Calculated properties

Crystal & Symmetry & Case & Theory & Remark & Hole mass (harmonic mean over directions) [m_e] \\
\hline
K$_4$BrClI$_2$ & Cm & SL with (m, n) = (1, 1) & RPBE+D3(BJ) & - & 1.099 \\
ScNbO4 & Cmmm & - & DFT-PBE & - & 2.159 \\
Ge$_2$N$_2$O & Cmc2$_1$ & - & RPBE & - & 1.436 \\
monoclinic ordered PbTe$_{0.25}$S$_{0.25}$Se$_{0.5}$ & P2$_1$/m & periodic 2/2 multilayer & revPBE & doubtful & 0.115 \\
PbBr$_2$ & P4$_2$/mnm & - & GLLB-SC & - & 1.183 \\
ScInB$_2$N$_4$ & P3m1 & SL with (m, n) = (2, 2) & DFT-PBE & - & 0.791 \\
K$_4$Cl$_2$IBr & P2/m & SL with (m, n) = (1, 1) & PBEsol+D3(BJ) & doubtful & 1.232 \\
Al$_2$LaSbO$_6$ & P4/mmm & SL with (m, n) = (2, 2) & mBJ & - & 0.917 \\
ScBN2 & P3m1 & - & DFT-PBEsol & - & 0.974 \\
TiSiO$_4$ & Cmmm & - & DFT-PBE & - & 1.898 \\
Mg$_2$PI & R3m & - & GLLB-SC & doubtful & 0.586 \\
ordered Ba$_{0.5}$Sr$_{0.5}$O$_2$ & Amm2 & SL with (m, n) = (1, 1) & PBE+D3 & doubtful & 2.098 \\